formula & symmetry & functional & result \\
\hline
monoclinic Sc₂Pd₃Al₉ & C2/c, monoclinic & r²SCAN & bulk modulus B_0 119 GPa \\
Rb5Pu2F12 & C2/m & r²SCAN & J_s 0.28 T; Fermi-level spin polarization 100 % \\
Sr3PtGa3 & C2/m & r²SCAN & d_NN(Pt–Ga) 2.54 Å; NN Ga–Ga separation 2.73 Å; d_NN(Sr–Ga) 3.25 Å \\
cubic Lu₂FeS₄ & Fd-3m, cubic & r²SCAN & Curie–Weiss θ -59 K \\
monoclinic Ti₃Ni₂Rh₂ & C2/m, monoclinic & r²SCAN & ρλ along the worst axis 20.2 ×10⁻¹⁶ Ω m² \\
tetragonal URh₂B₂C & I4/mmm, tetragonal & r²SCAN & U-6d N(E_F) per eV per U atom 0.25; U-5f N(E_F) per eV per U atom 0.77; Rh-4d N(E_F) per eV per Rh atom 0.17; B-2p N(E_F) per eV per B atom 0.050; C-2p N(E_F) per eV per C atom 0.094 \\
monoclinic CaMo(BO₃)₂ & C2/c, monoclinic & r²SCAN+U & per-atom electron population of the occupied Mo(4d) states 3.7; mean energy of the filled molybdenum 4d states measured from the valence band edge -3.54 eV; per-atom electron population of the occupied B(2p) states 1.0; mean energy of the filled boron 2p states measured from the valence band edge -5.55 eV; per-atom electron population of the occupied O(2p) states 5.0; mean energy of the filled oxygen 2p states measured from the valence band edge -3.92 eV \\
C26H30N4S4 & P-1 & r²SCAN+rVV10 & per-atom electron population of the occupied S(3p) states 3.8; mean energy of the filled sulfur 3p states measured from the valence band edge -3.81 eV \\
orthorhombic Y₆RuCu₅ & Cmmm, orthorhombic & r²SCAN & shear modulus 36.7 GPa; E-modulus 95.6 GPa; Poisson coefficient 0.30; crystal density 6.40 g/cm^3; bulk modulus 80.1 GPa; universal elastic anisotropy (A_U) 0.00 \\
tetragonal Mg₃Cu₅ & P4/mmm, tetragonal & r²SCAN & average Bader volume per Mg atom 5.7 Å³; average Bader volume per Cu atom 19.3 Å³ \\
RbLiMgS2 & I-4m2 & r²SCAN shifted to the HSE06 gap & refractive index in the long-wavelength limit 1.91; ε_∞ 3.65; index of refraction n for 589 nm light 1.96; Δn(λ → ∞) 0.018; birefringence value (Δn) at λ = 589 nm 0.019; Abbe's number 24 \\
monoclinic Ta₂IrS₆ & C2/m, monoclinic & r²SCAN+rVV10 & elastic stiffness constant C46 8.4 GPa \\
Hf2ZrRu3 & P-3m1 & r²SCAN & imaginary part of the dielectric constant due to interband transitions at 3 eV 18; imaginary part of the dielectric constant due to interband transitions at 5 eV 16 \\
monoclinic Ta₄NbIn & C2/m, monoclinic & r²SCAN & average Bader volume per Ta atom 18.5 Å³; average Bader volume per Nb atom 17.0 Å³; average Bader volume per In atom 20.7 Å³ \\
Ni12PtGe3 & P4/mmm & r²SCAN & absolute local spin moment on Pt including SOC 0.32 μ_B; net spin magnetisation including spin-orbit coupling 3.82 μB per formula unit \\
LaCrWO6 & P-31c & r²SCAN+U & modulus of the chromium nuclear quadrupole coupling e²Qq/h 0.068 MHz; maximum chromium nuclear quadrupole resonance (NQR) frequency 0.034 MHz; electric field gradient V_zz at W 6.43 ×10²¹ V/m²; EFG asymmetry (W) 0.00; electric field gradient V_zz at O -1.86 ×10²¹ V/m²; EFG asymmetry (O) 0.78 \\